Computed values

When the Y3AuZn2 (11-20) surface [P-3m1] (7.5 Å film) is calculated with PET-OMat-S (machine-learned potential), the E_surf is 0.91 J m-2. We ran BLYP on the Ca2Pt2Pd2P3 (100) surface [I-4m2] (8.2 Å film) (remark: doubtful: it includes the strain energy of another functional's geometry) and found that its E_surf is 0.83 J m-2. When the Au3GeSb (010) surface [P-1] (6.2 Å film) is calculated with MACE-MPA-0 (machine-learned potential) (remark: doubtful), the E_surf is 0.27 J m-2. When the (001) surface of BaHfS3 [Pnma] (13.8 Å film) is calculated with GGA-PBEsol, the E_surf is 0.66 J m-2.